DFT results

Cs$_3$KAs$_2$O$_5$ (space group Cm, #8)
functional: r²SCAN
hole mass 2° off [10$\bar{1}$]: 2.4 m_0
hole mass 21° off [101]: 3.9 m_0
effective hole mass parallel to b: 5.9 m_0

RbTcO3 (space group P-1)
functional: r²SCAN
hole eff. mass (2° from a): 1.2 m_0
effective mass of holes at 6° to the b-axis: 6.9 m_0

MgZnSnO$_4$ (space group Imma, #74)
functional: r²SCAN
effective mass of holes in the a direction: 1.0 m_0
c-axis hole effective mass: 5.1 m_0
effective hole mass parallel to b: 12 m_0

Bi3WO7 (space group C2)
functional: r2SCAN+U
effective hole mass parallel to b: 2.9 m_0
hole mass 9° off [10$\bar{1}$]: 5.7 m_0
hole mass 10° off [101]: 7.7 m_0